the monoclinic V4Cr3 (010) surface (Cm) (4.3 Å thick) was studied in BLYP (remark: doubtful: it includes the strain energy of another functional's geometry), where its E_surf equals 2.7 J/m².
Cs substituting for Ba (12-fold site) in Ba3SrNb2O9 (P-3m1) (1 in 9) was studied in DSH, where its computed maximum gap around the Fermi energy equals 4.178 eV, its total spin magnetic moment of the cell equals 1 μ_B and its largest local magnetic moment (spin contribution) equals 0.205 μ_B.
Within DFT-r2SCAN, carbon replacing sulfur (C_S) in monoclinic Sc4NS (C2/m) (on 1 of 6 sublattice sites) is found to have a ΔE_sub of 2.2 eV.
the hexagonal YNi2Ge (10-10) surface (P6_3/mmc) (7.0 Å thick) was studied in DFT-PBEsol, where its work function Φ equals 3.5 eV.
Within DFT-r2SCAN, triclinic Ga2ScIn3N6 (P1) (remark: doubtful) is found to have a directionally averaged hole effective mass (harmonic mean) of 0.433 mₑ.
Neutral interstitial fluorine (F_i) in rhombohedral MnIn2SnO6 (R-3) (30-atom supercell) was studied in DFT-PBEsol (remark: not the ground state), where its density of electronic states g(E) within roughly 0.4 eV on either side of the Fermi level equals 0.130 states/eV per atom, its near-E_F spin polarization equals 91.15 %, its total spin magnetic moment of the cell equals 13.92 μ_B and its largest local magnetic moment (spin contribution) equals 4.186 μ_B.
Within PET-OMat-S (machine-learned potential), rhombohedral LaRh2NiGa4 (R-3m) is found to have a wavenumber of the lowest-lying optical phonon at the Brillouin zone centre (negative if imaginary) of 75.07 cm^-1.
monoclinic ordered Hf0.5Ti0.5Au (C2/m) was studied in PBEsol+DMFT, where its highest long-lived on-site d-electron moment in the paramagnetic (PM) phase equals 0.921 μ_B, its highest instantaneous on-site magnetic moment of the d electrons equals 1.825 μ_B and its quasiparticle mass renormalisation equals 1.821.
A 2D slab of monoclinic ThSe2Cl2 (C2/m) (2-layer slab) was studied in r²SCAN+D3(BJ), where its cleavage energy equals 0.2 J/m².
Within TPSS, KS (P-62m) is found to have an electron band mass of 0.52 mₑ.
Within PET-OMat-S (machine-learned potential), MoVC2 (P-3m1) (remark: without LO-TO splitting) is found to have a top zone-centre optical mode of 685 cm^-1.
Within SCAN+rVV10, substitutional silver (Ag_Au) in face-centered cubic gold (3.7% Ag substitution) is found to have a density of electronic states g(E) within roughly 0.4 eV on either side of the Fermi level of 0.271 states/eV per atom.
Cs2Ca2H2Cl3F (Fmmm) was studied in HISS (remark: doubtful: the cell and its end members may not have kept one structure), where its excess enthalpy over a mechanical mixture of P4/mmm CsCaHF2 and P4/mmm CsCaHCl2 equals 25.29 meV/atom.
SrSnSeTe (Pmm2) was studied in DFT-r2SCAN, where its lattice parameter a equals 4.470 angstrom, its lattice parameter b equals 6.365 angstrom and its cell length c equals 4.764 angstrom.
Iridium replacing silicon (Ir_Si) (site 2 of 2) in orthorhombic iron disilicide (on 1 of 16 sublattice sites) was studied in optB88-vdW (remark: doubtful: it includes the strain energy of another functional's geometry), where its ΔE_sub equals 1.6 eV.
orthorhombic AgCu9 (Cmmm) was studied in EAM (force field), where its wavenumber of the lowest-lying optical phonon at the Brillouin zone centre (negative if imaginary) equals 92.11 cm^-1.